Compound & System & Method & Remark & ¹H isotropic hyperfine parameter a [MHz] & Principal hyperfine parameter A_ii of ¹H (smallest in magnitude) [MHz] & Principal ¹H hyperfine coupling constant of intermediate magnitude [MHz] & Strongest principal hyperfine coupling to the hydrogen-1 nucleus [MHz] \\
\hline
amorphous In-Ga-Zn oxide (In:Ga:Zn = 2:1:3) & H atom (neighbours Zn at 1.65 Å (which has 3 O), Ga at 1.77 Å (4 O); nearest O at 2.52 and 2.54 Å) at an O vacancy with one H 3.5 Å away (charge 0; as H on metal; the missing O was bonded to 1 Ga and 3 Zn; the metals nearest to the vacant site are Zn at 1.6 Å, Zn at 2.0 Å, Zn at 2.0 Å, Zn at 2.2 Å and Zn at 3.2 Å) & r2SCAN & not checked against measurements; a learned potential made the glass; this form is never the stable one in HSE06 & 2.5 & 1.5 & 1.7 & 4.1 \\
am-InGaZnO4 & H atom (neighbours Ga at 1.70 Å (which has 5 O), In at 1.88 Å (4 O); nearest O at 2.31 and 2.37 Å) at an O vacancy with one H 2.9 Å away (charge 0; as H on metal; the missing O was bonded to 3 In and 1 Ga; the metals nearest to the vacant site are In at 1.8 Å, In at 2.2 Å, Ga at 2.2 Å, In at 3.4 Å and In at 3.6 Å) & LAK on r2SCAN geometries & not checked against measurements; a learned potential made the glass; it may ionize in a larger cell; this form is never the stable one in HSE06 & 136 & 133 & 135 & 140 \\